DFT results

formula & space group & case & method & remark & ⁶⁹Ga isotropic hyperfine coupling [MHz] & ⁶⁹Ga anisotropic hyperfine parameter b (A∥ = a + 2b) [MHz] \\
\hline
wurtzite GaN & P63mc & interstitial Au, charge 0, spin 1/2, about C1 symmetry, nucleus: Ga with 2 N at 1.90 to 1.91 Å, 1 Au at 2.29 Å and 3 Ga at 2.50 to 2.72 Å, part of the defect and with the most spin & hybrid DFT (HSE06) & the isotropic part lacks core polarization & 2982 & 91.4 \\